Simulation summary

scalar-relativistic PBE0 gives an isolated pair of neutral I and Pt atoms (lowest electronic state found, head-on collision, by centre-of-mass energy) (remark: not checked against measurements; lacks spin-orbit coupling, which matters here) a closest-approach distance at 1 eV of 1.937 angstrom, a closest-approach distance at 3 eV of 1.867 angstrom, a closest-approach distance at 10 eV of 1.720 angstrom, a closest-approach distance at 30 eV of 1.523 angstrom and a closest-approach distance at 100 eV of 1.269 angstrom.
scalar-relativistic CCSD(T) gives a free pair of neutral fluorine and chlorine atoms (b = 0 trajectory on the lowest electronic state found, as a function of relative translational energy) (remark: not checked against measurements) a closest-approach distance at 1 eV of 1.277 angstrom, a closest-approach distance at 3 eV of 1.219 angstrom, a closest-approach distance at 10 eV of 1.100 angstrom, a closest-approach distance at 30 eV of 0.944 angstrom, a closest-approach distance at 100 eV of 0.749 angstrom and a closest-approach distance at 300 eV of 0.563 angstrom.
scalar-relativistic ωB97M-V predicts that a free pair of neutral krypton and thallium atoms (b = 0 trajectory on the lowest electronic state found, as a function of relative translational energy) (remark: not checked against measurements) has a closest-approach distance at 300 eV of 0.970 angstrom, a closest-approach distance at 1000 eV of 0.718 angstrom and a closest-approach distance at 3000 eV of 0.522 angstrom.
scalar-relativistic LDA predicts that a free pair of neutral arsenic and strontium atoms (b = 0 trajectory on the lowest electronic state found, as a function of relative translational energy) (remark: not checked against measurements) has a closest-approach distance at 1000 eV of 0.616 angstrom and a closest-approach distance at 3000 eV of 0.433 angstrom.
scalar-relativistic MP2 gives a free pair of neutral carbon and iron atoms (b = 0 trajectory on the lowest electronic state found, as a function of relative translational energy) (remark: not checked against measurements; far from CCSD(T), as second order isn't enough) a closest-approach distance at 1 eV of 1.137 angstrom, a closest-approach distance at 3 eV of 1.098 angstrom, a closest-approach distance at 10 eV of 1.003 angstrom and a closest-approach distance at 30 eV of 0.865 angstrom.
scalar-relativistic ωB97M-V predicts that a free pair of neutral scandium and ruthenium atoms (b = 0 trajectory on the lowest electronic state found, as a function of relative translational energy) (remark: not checked against measurements) has a closest-approach distance at 1 eV of 1.546 angstrom, a closest-approach distance at 3 eV of 1.493 angstrom, a closest-approach distance at 10 eV of 1.380 angstrom, a closest-approach distance at 30 eV of 1.222 angstrom, a closest-approach distance at 100 eV of 1.003 angstrom and a closest-approach distance at 300 eV of 0.799 angstrom.
scalar-relativistic PBE0 predicts that a free pair of neutral lanthanum atoms (b = 0 trajectory on the lowest electronic state found, as a function of relative translational energy) (remark: not checked against measurements) has a closest-approach distance at 1 eV of 2.128 angstrom, a closest-approach distance at 3 eV of 2.048 angstrom, a closest-approach distance at 10 eV of 1.871 angstrom, a closest-approach distance at 30 eV of 1.635 angstrom, a closest-approach distance at 100 eV of 1.330 angstrom and a closest-approach distance at 300 eV of 1.023 angstrom.
scalar-relativistic r²SCAN predicts that a free pair of neutral argon and arsenic atoms (b = 0 trajectory on the lowest electronic state found, as a function of relative translational energy) (remark: not checked against measurements) has a closest-approach distance at 1 eV of 2.507 angstrom, a closest-approach distance at 3 eV of 2.007 angstrom, a closest-approach distance at 10 eV of 1.605 angstrom, a closest-approach distance at 30 eV of 1.320 angstrom, a closest-approach distance at 100 eV of 1.021 angstrom and a closest-approach distance at 300 eV of 0.750 angstrom.
scalar-relativistic PBE0 gives a free pair of neutral beryllium and rhodium atoms (b = 0 trajectory on the lowest electronic state found, as a function of relative translational energy) (remark: not checked against measurements) a closest-approach distance at 1 eV of 1.422 angstrom, a closest-approach distance at 3 eV of 1.343 angstrom, a closest-approach distance at 10 eV of 1.180 angstrom, a closest-approach distance at 30 eV of 0.979 angstrom, a closest-approach distance at 100 eV of 0.751 angstrom and a closest-approach distance at 300 eV of 0.544 angstrom.
scalar-relativistic LDA gives a free pair of neutral niobium and technetium atoms (b = 0 trajectory on the lowest electronic state found, as a function of relative translational energy) (remark: not checked against measurements) a closest-approach distance at 1 eV of 1.518 angstrom, a closest-approach distance at 3 eV of 1.490 angstrom, a closest-approach distance at 10 eV of 1.417 angstrom, a closest-approach distance at 30 eV of 1.292 angstrom, a closest-approach distance at 100 eV of 1.098 angstrom and a closest-approach distance at 300 eV of 0.898 angstrom.
scalar-relativistic MP2 predicts that a free pair of neutral titanium and gallium atoms (b = 0 trajectory on the lowest electronic state found, as a function of relative translational energy) (remark: not checked against measurements) has a closest-approach distance at 1 eV of 1.959 angstrom, a closest-approach distance at 3 eV of 1.730 angstrom, a closest-approach distance at 10 eV of 1.515 angstrom, a closest-approach distance at 30 eV of 1.261 angstrom, a closest-approach distance at 100 eV of 0.989 angstrom and a closest-approach distance at 300 eV of 0.742 angstrom.
scalar-relativistic PBE0 gives a free pair of neutral sodium and platinum atoms (b = 0 trajectory on the lowest electronic state found, as a function of relative translational energy) (remark: not checked against measurements) a closest-approach distance at 300 eV of 0.764 angstrom, a closest-approach distance at 1000 eV of 0.539 angstrom and a closest-approach distance at 3000 eV of 0.3709 angstrom.
scalar-relativistic ωB97M-V predicts that a free pair of neutral hydrogen and germanium atoms (b = 0 trajectory on the lowest electronic state found, as a function of relative translational energy) (remark: not checked against measurements) has a closest-approach distance at 1 eV of 1.085 angstrom, a closest-approach distance at 3 eV of 1.013 angstrom, a closest-approach distance at 10 eV of 0.864 angstrom, a closest-approach distance at 30 eV of 0.671 angstrom, a closest-approach distance at 100 eV of 0.4441 angstrom and a closest-approach distance at 300 eV of 0.2886 angstrom.
scalar-relativistic LDA predicts that a free pair of neutral helium and silver atoms (b = 0 trajectory on the lowest electronic state found, as a function of relative translational energy) (remark: not checked against measurements) has a closest-approach distance at 1 eV of 1.625 angstrom, a closest-approach distance at 3 eV of 1.366 angstrom, a closest-approach distance at 10 eV of 1.106 angstrom, a closest-approach distance at 30 eV of 0.875 angstrom, a closest-approach distance at 100 eV of 0.630 angstrom and a closest-approach distance at 300 eV of 0.4433 angstrom.
scalar-relativistic CCSD(T) gives a free pair of neutral arsenic and ruthenium atoms (b = 0 trajectory on the lowest electronic state found, as a function of relative translational energy) (remark: not checked against measurements) a closest-approach distance at 1000 eV of 0.626 angstrom and a closest-approach distance at 3000 eV of 0.4531 angstrom.
scalar-relativistic r²SCAN gives a free pair of neutral boron and niobium atoms (b = 0 trajectory on the lowest electronic state found, as a function of relative translational energy) (remark: not checked against measurements) a closest-approach distance at 1000 eV of 0.3775 angstrom and a closest-approach distance at 3000 eV of 0.2332 angstrom.